Calculated properties

r2SCAN+rVV10 run on CsPbCuS2 (space group P2/c) finished: electron effective mass = 0.41 electron masses
r2SCAN+rVV10 run on C8H16CuN2O5 (space group Pmmn, no. 59) finished: electron effective mass = 27.00 electron masses
r2SCAN run on BaSrHf2O6 (space group I-42m) finished: electron effective mass = 0.62 electron masses
r2SCAN+rVV10 run on LiCdSBr (space group P3m1) finished: electron effective mass = 0.24 electron masses
r2SCAN+rVV10 run on LiBeBr3 (space group P21/m) finished: electron effective mass = 0.51 electron masses
r2SCAN+U run on CoGeIrO6 (space group P-31c) finished: electron effective mass = 1.70 electron masses
r2SCAN+rVV10 run on Cs2RuBr2F4 (space group Fmmm, no. 69) finished: electron effective mass = 14.00 electron masses
r2SCAN run on K2Pu2O7 (space group C2/c, no. 15) finished: electron effective mass = 4.20 electron masses
r2SCAN+rVV10 run on Be2(AsO4)(OH)·2H2O (space group P21/c, no. 14) finished: electron effective mass = 0.58 electron masses
r2SCAN run on Sr11Ru4O24 (space group I41/a) finished: electron effective mass = 15.00 electron masses
r2SCAN run on Cs4TeO5 (space group I4, no. 79) finished: electron effective mass = 0.56 electron masses
r2SCAN run on YMnInS3 (space group Pnma, no. 62) finished: electron effective mass = 1.00 electron masses
r2SCAN run on Li2EuSiS4 (space group I-42m, no. 121) finished: electron effective mass = 0.44 electron masses
r2SCAN run on ScInTeO6 (space group P312, no. 149) finished: electron effective mass = 0.45 electron masses
r2SCAN run on Pb2(SeO4)F2 (space group C2/c, no. 15) finished: electron effective mass = 1.10 electron masses
r2SCAN+U+rVV10 run on Ni3O(OH)4 (space group P-3m1) finished: electron effective mass = 0.40 electron masses
r2SCAN+rVV10 run on RbScSnI6 (space group P312, no. 149) finished: electron effective mass = 18.00 electron masses
r2SCAN run on trirutile-type Al2TeO6 finished: electron effective mass = 0.48 electron masses
r2SCAN run on Al5As3S3 (space group Pmm2, no. 25) finished: electron effective mass = 0.39 electron masses
r2SCAN+rVV10 run on Mn3Si2Te6 (space group P-31c) finished: electron effective mass = 0.75 electron masses
r2SCAN+U run on RbCaUBr6 (space group P-31c, no. 163) finished: electron effective mass = 9.80 electron masses
r2SCAN+rVV10 run on Ba3Te2Se (space group P-3m1, no. 164) finished: electron effective mass = 0.40 electron masses
r2SCAN+rVV10 run on Cs2HgI4 (cesium tetraiodomercurate) (space group P21/m, no. 11) finished: electron effective mass = 0.56 electron masses
r2SCAN run on SrBiF7 (space group P21/m, no. 11) finished: electron effective mass = 0.99 electron masses
r2SCAN+U+rVV10 run on C14H28CoN2O12 (space group P-1, no. 2) finished: electron effective mass = 26.00 electron masses
r2SCAN+U+rVV10 run on RbKMn2Br6 (space group C2/c, no. 15) finished: electron effective mass = 0.52 electron masses
r2SCAN+rVV10 run on Sr7Br2Cl12 (space group P-6, no. 174) finished: electron effective mass = 0.52 electron masses
r2SCAN+U+rVV10 run on KTl3V2Cl9 (space group C2/m, no. 12) finished: electron effective mass = 21.00 electron masses
r2SCAN+rVV10 run on In2ZrBr6 (space group P4/mnc, no. 128) finished: electron effective mass = 1.60 electron masses
r2SCAN+rVV10 run on C12H16O5 (space group P-1, no. 2) finished: electron effective mass = 3.30 electron masses
r2SCAN+rVV10 run on Li2In2TeS3 (space group C2, no. 5) finished: electron effective mass = 0.31 electron masses
r2SCAN+rVV10 run on C30H41KO6Si (space group R3m) finished: electron effective mass = 40.00 electron masses